{"compound": "AuPd12Mn3", "space_group": "P4/mmm", "method": "r2SCAN meta-GGA", "largest magnetic moment from the spin density integrated over an atomic sphere [Bohr magnetons]": 4.19}
{"compound": "Ce3SiN5", "space_group": "I4/mcm", "method": "r2SCAN meta-GGA", "average Bader charge of Ce [e]": 2.02, "average Bader charge of Si [e]": 3.11, "average Bader charge of N [e]": -1.83}
{"compound": "SrThN2", "space_group": "R-3m", "method": "r2SCAN meta-GGA", "electron effective mass in the ab plane [m_0]": 0.47, "conduction-band effective mass along c [m_0]": 0.43}
{"compound": "WNa3O3F3", "space_group": "R3", "method": "HSE06 hybrid DFT", "theoretical bandgap energy [eV]": 6.20}
{"compound": "SnCuEr", "space_group": "P6_3/mmc", "method": "r2SCAN meta-GGA", "shear modulus [GPa]": 50.1, "Young's modulus E [GPa]": 125, "Poisson's ratio": 0.25, "mass per unit volume [g/cm3]": 9.17, "bulk modulus [GPa]": 78.7, "universal anisotropy": 0.46}
{"compound": "NpIn2LiCl6", "space_group": "C2/m", "method": "r2SCAN+rVV10", "magnitude of m_s(Np) with SOC [Bohr magnetons]": 3.53, "net spin magnetisation including spin-orbit coupling [μB per formula unit]": 3.88}
{"compound": "MnMo2WB4", "space_group": "Amm2", "method": "r2SCAN meta-GGA", "density of states at the Fermi level [per eV per atom]": 0.37}
{"compound": "RuNi14Fe", "space_group": "Amm2", "method": "r2SCAN meta-GGA", "ρλ product along the least favorable axis [×10⁻¹⁶ Ω m²]": 14.2, "current spin polarisation P [%]": 42}
{"compound": "GaZn2Ir", "space_group": "P6_3/mmc", "method": "r2SCAN meta-GGA", "reflectance at 450 nm [%]": 45, "reflectance at 550 nm [%]": 44, "reflectance at 633 nm [%]": 41, "reflectance at 650 nm [%]": 40}
{"compound": "K3Sc3NpTe8", "space_group": "R-3m", "method": "r2SCAN+rVV10", "NN Sc–Te separation [Å]": 2.94, "NN Np–Te separation [Å]": 3.06, "NN K–Te separation [Å]": 3.47}
{"compound": "ZnPt9Hf2", "space_group": "P4/mmm", "method": "r2SCAN meta-GGA", "V/N [Å³ per atom]": 15.6}
{"compound": "Sr2PdGe2", "space_group": "C2/m", "method": "r2SCAN meta-GGA", "stiffness coefficient c46 [GPa]": -2.8}
{"compound": "Zr4ZnSn", "space_group": "P4/mcc", "method": "r2SCAN meta-GGA", "unscreened Drude plasma frequency ħω_p [eV]": 2.87, "minimum Drude plasma frequency over polarization directions [eV]": 2.60, "lowest plasmon energy ħω_pl [eV]": 15.74, "fraction of incident sunlight absorbed by an opaque specimen [%]": 43, "daylight transmittance of a 10 nm film [%]": 26, "energy width ΔE of the hyperbolic window [eV]": 0.00}
{"compound": "TiNpBaO6", "space_group": "P-31c", "method": "r2SCAN+U", "NN Ti–O separation [Å]": 1.97, "NN Np–O separation [Å]": 2.06, "NN Ba–O separation [Å]": 2.71}
{"compound": "GaNiMnCr", "space_group": "F-43m", "method": "r2SCAN + SOC", "spin magnetization [T]": 0.34}
{"compound": "GaV3Ta2", "space_group": "R-3m", "method": "r2SCAN meta-GGA", "real part of the dielectric function at 633 nm": -0.33, "imaginary permittivity ε″ at 633 nm": 28}
{"compound": "SrBi2O4", "space_group": "C2/m", "method": "r2SCAN+rVV10 shifted to the HSE06 gap", "refractive index n at 33° from [100] (λ = 589 nm)": 2.19, "principal refractive index at 589 nm (axis inclined 36° to c)": 2.22, "index of refraction along b at a wavelength of 589 nm": 2.31}
{"compound": "LaRuZn2", "space_group": "Pnma", "method": "r2SCAN meta-GGA", "CIELAB lightness L*": 78, "CIELAB a*": -1, "CIELAB b* (+ yellow, − blue)": 1, "CIE 1976 a,b chroma": 1}
{"compound": "Al16Co7Hf6", "space_group": "Fm-3m", "method": "r2SCAN meta-GGA", "remark": "metallic, and in good metals electrons carry most of the heat", "K/μ": 1.46, "v_l [km/s]": 6.06, "transverse sound velocity [km/s]": 3.63, "average elastic wave velocity v_m [km/s]": 4.01, "Debye temperature (Θ_D) [K]": 489, "minimum lattice contribution to the thermal conductivity [W m-1 K-1]": 1.2}
{"compound": "C35H24Cu2N2O14", "space_group": "P-1", "method": "r2SCAN+rVV10", "average Bader charge of N [e]": -1.30, "average Bader charge of H [e]": 0.08, "average Bader charge of Cu [e]": 1.20, "average Bader charge of C [e]": 0.44, "average Bader charge of O [e]": -1.21}
{"compound": "Ba5Ga5Sn", "space_group": "P-6m2", "method": "r2SCAN meta-GGA", "average Bader charge of Ba [e]": 1.10, "average Bader charge of Ga [e]": -0.66, "average Bader charge of Sn [e]": -2.17}
{"compound": "La4CuTe3", "space_group": "Cmmm", "method": "r2SCAN+rVV10", "La 5d contribution to N(E_F) in states per eV per La atom": 0.91, "La 4f contribution to N(E_F) in states per eV per La atom": 0.10, "Cu 3d contribution to N(E_F) in states per eV per Cu atom": 0.062, "Te 5s contribution to N(E_F) in states per eV per Te atom": 0.005, "Te 5p contribution to N(E_F) in states per eV per Te atom": 0.075}
{"compound": "AuNiHf4P2", "space_group": "Pm", "method": "r2SCAN meta-GGA", "NN Ni–P separation [Å]": 2.30, "NN Au–P separation [Å]": 2.55, "NN Hf–P separation [Å]": 2.58, "NN Hf–Ni separation [Å]": 2.65}
{"compound": "Ca2Rh4InAs3", "space_group": "P-4m2", "method": "r2SCAN meta-GGA", "density of states at the Fermi level [per eV per atom]": 0.38}
{"compound": "NiAg2F6", "space_group": "P4_2/mnm", "method": "r2SCAN+U", "current spin polarisation P [%]": 100}
{"compound": "PuAgKCl6", "space_group": "P-31c", "method": "r2SCAN+U", "chlorine electric field gradient (V_zz) [×10²¹ V/m²]": -5.41, "EFG asymmetry parameter η at the Cl site": 0.74, "unsigned quadrupole coupling constant (QCC) of Cl [MHz]": 10.7, "highest pure quadrupole resonance frequency of chlorine [MHz]": 5.82}
{"compound": "BiLi6NaO6", "space_group": "R-3m", "method": "r2SCAN meta-GGA", "oxygen electric field gradient (V_zz) [×10²¹ V/m²]": 9.02, "EFG asymmetry parameter η at the O site": 0.27, "unsigned quadrupole coupling constant (QCC) of O [MHz]": 5.58, "highest pure quadrupole resonance frequency of oxygen [MHz]": 1.65}
{"compound": "C2S7Cl6", "space_group": "P-1", "method": "r2SCAN+rVV10", "average electron effective mass [m_0]": 3.40}
{"compound": "ScCu4Te4", "space_group": "I-42m", "method": "r2SCAN meta-GGA", "V/N [Å³ per atom]": 24.4}
{"compound": "Al3CuLa3Ge2", "space_group": "P-62m", "method": "r2SCAN meta-GGA", "enthalpy of formation [eV per atom]": -0.66}
{"compound": "Bi3Hf4", "space_group": "I-43d", "method": "r2SCAN meta-GGA", "stiffness coefficient c11 [GPa]": 195, "stiffness coefficient c12 [GPa]": 51.7, "stiffness coefficient c44 [GPa]": 42.3}
{"compound": "C5H16Cl2MgO9P2", "space_group": "P-1", "method": "r2SCAN+rVV10", "NN H–O separation [Å]": 0.97, "NN H–C separation [Å]": 1.09, "NN C–O separation [Å]": 1.45, "NN P–O separation [Å]": 1.49, "NN C–Cl separation [Å]": 1.79, "NN Mg–O separation [Å]": 2.02}